Computed values

[r²SCAN+rVV10] Fm-3m Ag (111)/R-3m RbHoSe2 (10-14): shortest distance across = 2.78 Å, interface dipole = 1.48 eV
[r²SCAN+rVV10 with HSE06 band edges] P4_2/nmc HfO2 (100) covered by Cmcm Ca3VN3 (100), fit 2: valence offset (film less substrate) = 3.21 eV, conduction offset (film less substrate) = -1.19 eV